TM predicts that YCoNi3Sn6 [Cm] (-2% biaxial strain in the (001) plane) has a calculated bandgap energy of 0.00 eV.
DFT-r2SCAN predicts that ZnSn2O5 [C2/c] has an electron effective mass m* of 0.26 mₑ.
DFT-r2SCAN gives Y2Al3Si2 [C2/m] (-2.4% biaxial strain in the (100) plane) a calculated bandgap energy of 0.00 eV.
PET-OMat-S (machine-learned potential) gives Cs2Pt4SeS5 [Cm] a heat of formation of -0.70 eV per atom.
DFT-HSE06 gives tetragonal Ca4CsK2P4Rb [I4mm] a volume per atom of 32.8 A^3/atom.
B1WC gives trigonal Hg3Mg2S6Zn [P3m1] a calculated bandgap energy of 1.50 eV.
GAM gives rhombohedral MoNiO3 [R-3] a near-Fermi-level density of states (DOS, window half-width ≈ 0.2 eV) of 0.415 states/eV per atom, a spin polarisation of the electronic states near the Fermi level of 32.12 % and a maximum site-projected spin moment of 1.196 Bohr magnetons.
r²SCAN+D3(BJ) predicts that Ga3B5N5P3 [P3m1] (on the lattice of Al3B5N5P3) has a near-Fermi-level density of states (DOS, window half-width ≈ 0.4 eV) of 0.261 states/eV per atom.
DFT-PBEsol predicts that orthorhombic Co2La2Mg [Cmmm] (-1.2% uniaxial strain along [001]) has a volume per atom of 22.7 A^3/atom.
DFT (LDA) predicts that hexagonal Ni5Zn [P-62m] has a near-Fermi-level density of states (DOS, window half-width ≈ 0.2 eV) of 1.556 states/eV per atom, a spin polarisation of the electronic states near the Fermi level of -62.67 % and a maximum site-projected spin moment of 0.372 Bohr magnetons.
DFT-r2SCAN predicts that CdBe4S3Te2 [Imm2] (+3.38% shear strain between [001] and [100]) has a directionally averaged hole effective mass (harmonic mean) of 0.456 mₑ, an E(ε) − E(0) of 3.378 meV/atom and a shearing stress of 1.635 GPa.
rev-vdW-DF2 predicts that α-N [Pa-3] (at 2 GPa) (remark: doubtful: two programs disagree under rev-vdW-DF2) has a directionally averaged hole effective mass (harmonic mean) of 6.381 mₑ.
PET-OMat-S (machine-learned potential) gives monoclinic Co5Ir2 [C2/m] a volume per atom of 11.8 A^3/atom.
DFT-PBEsol predicts that tetragonal AgAuTi2 [I4/mmm] has a volume per atom of 16.3 A^3/atom.
DFT-r2SCAN gives tetragonal Ga7N2P5 [I-4m2] (+0.75% uniaxial strain along [001]) a lattice parameter a of 3.674 Å, a c of 36.20 Å, a density of 4.562 g/cc, a ⟨dNN⟩ of 2.218 Å, a shortest N–neighbor distance in the first coordination shell of 2.085 Å and a largest N–ligand distance in the first coordination shell of 2.086 Å.
HLE17 gives Rb2MgIBr3 [Immm] (at 4.5 GPa) a calculated bandgap energy of 4.44 eV.